DFT results

HSE06 hybrid DFT run on SrRaSF2 (No. 129) finished: theoretical band gap = 3.82 eV
DFT (PBE) run on CsCl-type ZnZr finished: theoretical band gap = 0.00 eV
HSE06 hybrid DFT run on NaKO (No. 129) finished: theoretical band gap = 3.84 eV
HSE06 hybrid DFT run on Ra3Sm4O9 (P-6) (remark: 4f levels left out) finished: theoretical band gap = 4.07 eV
r2SCAN meta-GGA run on CuNiMn2As2 (No. 31) finished: theoretical band gap = 0.00 eV
HSE06 hybrid DFT run on Ba4TiSi3O12 (P1) finished: theoretical band gap = 5.76 eV
HSE06 hybrid DFT run on Al2Zn3Sb2Te3 (No. 5) finished: theoretical band gap = 2.19 eV
HSE06 hybrid DFT run on SnGeF8 (Cmmm) finished: theoretical band gap = 5.91 eV
DD-r2SCANH with spin-orbit coupling run on Pb2IF3 (Cmcm) finished: theoretical band gap = 4.35 eV
HSE06 hybrid DFT run on LiOH (No. 1) finished: theoretical band gap = 6.52 eV
DD-RSH-CAM run on KSiBO4 (No. 159) finished: theoretical band gap = 10.00 eV
r2SCAN+rVV10 run on Sn2Hf5Se12 (No. 12) finished: theoretical band gap = 1.05 eV